Compound; Space group; Case; Functional; Remark; Result
PtSi; Pnma, #62; freestanding 1.19-nm-thick (001)-oriented thin film, 16 atomic layers, both faces Si-terminated and cut 0.66 Å above the next Pt layer; r2SCAN; this method missed its lab check on elements' work functions; work function 4.82 eV
single Sn atom on free-standing graphene with a six-atom vacancy (one ring removed) whose 6 edge atoms are substituted by O; -; where it lands, in a periodic sheet of 66 atoms; r2SCAN+rVV10; -; work function of the atom-bearing side 3.25 eV
clean TiN(100) surface; -; full inhibitor layer of butylphosphonic acid (bound by BuPO3H2 → PC4H10O3* + ½ H2), 1.78 nm² cell, 5.6 molecules per nm²; r2SCAN+rVV10; its electronic state is in doubt; work function 3.18 eV
(110) surface of molybdenum covered with adsorbed ethylbenzene; -; 1.12 nm² cell, PhEt: ethylbenzene; rev-vdW-DF2; a forced packing, past saturation; "work function of the adsorbate-covered surface at 3.6 per nm² 3.23 eV; average net Bader charge on each adsorbate at 3.6 nm^-2 -1.13 e"
WC; P-6m2; free-standing 0.61 nm diameter [0001] nanowire, 8 atoms per repeat, as W4C4; PBEsol on rescaled r2SCAN geometries; "this method missed its lab check on elements' work functions; partly reconstructed from the ideal cut"; work function 4.97 eV
Al; Fm-3m; free-standing 1 nm diameter [110] nanowire, 14 atoms per repeat; r2SCAN; this method missed its lab check on elements' work functions; work function 4.06 eV
Ag; Fm-3m, #225; free-standing [110] nanowire (d = 2.04 nm), 55 atoms per repeat; PBEsol on rescaled r2SCAN geometries; this method missed its lab check on elements' work functions; work function 4.42 eV
Nb; Im-3m, #229; freestanding 2.99-nm-thick (100)-oriented thin film, 18 atomic layers; r2SCAN; this method missed its lab check on elements' work functions; work function 3.49 eV